Computed values

Cu3Ga2AlO6 [C2/m] / SevenNet-0 (machine-learned potential) (remark: without LO-TO splitting) / top optical phonon 679 cm⁻¹
ScIn3O6 [R3] / MACE-MPA-0 (machine-learned potential) / lowest optical phonon at the zone centre (negative if imaginary) 124.9 cm⁻¹